PBEsol+D3(BJ) gives neutral P_As (next to 1 Ga and 3 In) in Ga2In2P3As in Pm, monoclinic (32-atom host supercell, chemical potentials taken from the elemental phases) (remark: doubtful: it includes the strain energy of another functional's geometry) a formation energy of -0.10 eV.
HSE predicts that neutral Si_Bi in a sheet of SiBiTe3 (supercell of 30 atoms) (remark: doubtful) has a net spin moment of the cell of 1 μB.
r²SCAN predicts that GaAlPt2Ag2 in Pm, monoclinic has a density of states within about 0.4 eV of the Fermi level of 0.241 states/eV per atom and an energy of mixing from Ag4AlGa and Pt4AlGa in the Pmc21 structure of -83.44 meV/atom.
r2SCAN+D3(BJ) predicts that a freestanding sheet of Sc4C2F3 in P-3m1, trigonal (2-layer slab) has a calculated band gap of 0.00 eV.
HISS gives La3Co3Ni3As5P in P2 (far pair) (remark: doubtful: it includes the strain energy of another functional's geometry) an interaction energy of the pair (negative for attraction) of 0.234 eV.
optB88-vdW gives neutral Sb_Au in InAuSb in F-43m, cubic (48-atom host supercell, chemical potentials taken from the elemental phases) (remark: doubtful: it includes the strain energy of another functional's geometry) a formation energy of 1.05 eV.
GGA-PBEsol predicts that S_Se in Zn3BeSe4 in P-43m, cubic (1 of 16 replaced) has a substitution energy of -0.33 eV.
r²SCAN predicts that La8As3PS4 in R-3m has a lattice constant a of 8.553 Å and a lattice constant c of 20.79 Å.
LDA predicts that AuAg3Y2Mg2 in I4mm, tetragonal has a density of states within about 0.4 eV of the Fermi level of 0.601 states/eV per atom.
r²SCAN predicts that the (1 0 0) surface plane of Co2DySi2 in I4/mmm, tetragonal (thickness t = 3.8 Å) (remark: doubtful: the cell isn't fully relaxed) has a work function of 4.08 eV.
MS0 gives Se substituting for P (site 2 of 2) in In8N3P2As3 in Pm (1 in 4) (remark: doubtful: it includes the strain energy of another functional's geometry) a substitution energy of -0.91 eV.
GGA-PBEsol predicts that the (1 0 0) surface plane of NiZnLaGe2 in I-4m2, tetragonal (thickness t = 6.2 Å) has a surface energy of 1.38 J/m2.
MS2 gives the (1 1 0) surface plane of RhTiAs in F-43m, cubic (thickness t = 4.1 Å) an electron affinity of 3.83 eV.
HSE gives Al_Ge in La4GeTe3 in Cmmm, orthorhombic (1 of 4 replaced) (remark: doubtful: it includes the strain energy of another functional's geometry) a substitution energy of 1.83 eV.
GGA-PBEsol gives a neutral Zr vacancy in CaHe2ZrF6 in Fm-3m (40-atom cell) a net spin moment of the cell of 4 μB.
GAM predicts that Ti2CaO4 in Cmcm, orthorhombic has a density of states within about 0.4 eV of the Fermi level of 0.509 states/eV per atom.
GGA-PBEsol predicts that Cr3Ti2Zr2N7 in R3m, rhombohedral has a density of states within about 0.4 eV of the Fermi level of 0.428 states/eV per atom, a spin polarisation near the Fermi level of 11.78 % and a largest spin moment on one atom of 2.150 μB.
rMS-RPBEl gives neutral V_Sc (site 2 of 3) in Sc5Sb4Bi in Immm, orthorhombic (supercell of 30 atoms) a density of states within about 0.4 eV of the Fermi level of 0.314 states/eV per atom.
HSE gives NbRuN in P4/nmm a volume of 11.8 Å³/atom.
r2SCAN+rVV10 predicts that Co_Mn in IrMn2N in P-6m2, hexagonal (1 of 18 replaced) has a density of states within about 0.4 eV of the Fermi level of 1.003 states/eV per atom.
HSEsol predicts that Fe2Pt3Ni3 in F222 (remark: doubtful: the cells may be in different spin or electronic states, so their differences needn't come from the stated change) has a density of states within about 0.4 eV of the Fermi level of 0.244 states/eV per atom and a spin polarisation near the Fermi level of -30.75 %.
r2SCAN+SOC gives neutral Vac_Mo in MoVC in P3m1, trigonal (supercell of 27 atoms) a density of states within about 0.4 eV of the Fermi level of 0.517 states/eV per atom.
GGA-PBEsol gives the (10-10) surface of CaHgSn in P63mc (16.6 Å film) a surface energy of 1.01 J/m2.
HSE predicts that the (0 0 1) surface plane of Ni4TiP2 in P4_2/mnm, tetragonal (thickness t = 8.8 Å) (remark: doubtful: it includes the strain energy of another functional's geometry) has a surface energy of 2.04 J/m2.